Calculated properties

Q: What does ensemble Monte Carlo (on r2SCAN's valleys corrected by HSE06) give for calcium magnesium nitride [P-3m1, #164]?
A: The fall of the electrons' velocity between the field of its maximum and twice that field is 12 %, the maximum drift velocity of electrons is 1.70 10⁷ cm/s, the field at which electrons reach 90% of their maximum velocity is 120 kV/cm, the electron mobility along the field by Monte Carlo is 320 cm²/(V s), the mean energy of electrons at 300 kV/cm is 0.349 eV and the mean velocity of electrons over their first 50 nm at 300 kV/cm is 2.00 10⁷ cm/s.

Q: What does r²SCAN give for the (11-22) surface of Zr5Al3C [P63/mcm]?
A: The surface energy is 1.85 J/m2.